Calculated properties

- V_O + H near the interface of a-HfO2 on a-SiO2, 2.7 Å into the amorphous HfO2 from interface 1: r²SCAN (remark: one site in one model; includes a wider rearrangement of the stack; not checked against measurements) binding energy (positive if bound) relative to interstitial H 3.8 Å into the amorphous HfO2 (Fermi level at the CBM of amorphous HfO2) 0.58 eV